DFT results

SrNi4Bi12 in Im-3 by r2SCAN+rVV10 → total magnetic moment per atom 0.0 μ_B/atom
TiW2 in P-3m1 by r2SCAN meta-GGA → formation enthalpy -0.1 eV/atom